DFT results

Formula & Symmetry & Theory & Width of hyperbolic range [eV] & Mean interband ε2 from 800 to 2500 nm \\
\hline
tetragonal MgPt$_7$Sb$_2$ & I4/mmm & r²SCAN & 0.00 & 36 \\
Mg2Pd3In & P-3m1 & r²SCAN & 0.00 & 14 \\
BaMg4Ag2 & P42/mnm & r²SCAN & 0.00 & 41 \\
monoclinic CuPtTe$_4$ & P2/m & r²SCAN+rVV10 & 0.00 & 55 \\
NaIr2Ga2 & P4/mbm & r²SCAN & 0.00 & 34 \\
orthorhombic LaZn$_7$Al$_5$ & Imm2 & r²SCAN & 0.00 & 72 \\
tetragonal Zr$_2$CuAs$_4$ & P$\bar{4}$m2 & r²SCAN & 0.18 & 27 \\
monoclinic Ca$_2$Au$_3$Zn$_2$ & C2/m & r²SCAN & 0.00 & 35 \\
orthorhombic Ca$_2$Ag$_4$Al$_5$ & Fmmm & r²SCAN & 0.00 & 45 \\
Ta2BSb & P63/mmc & r²SCAN & 0.00 & 36 \\
YIrH3 & Cmcm & r²SCAN & 2.04 & 1.8 \\
monoclinic Cu$_2$In$_2$Sn & C2/c & r²SCAN & 0.00 & 73 \\
CaInBi4 & Cmcm & r²SCAN+rVV10 & 0.00 & 61 \\
orthorhombic TiMnFe & Imma & r²SCAN & 0.00 & 41 \\
tetragonal CaSi$_3$ & I4/mmm & r²SCAN & 0.00 & 45 \\
orthorhombic V$_3$CP & Pnma & r²SCAN & 0.00 & 54 \\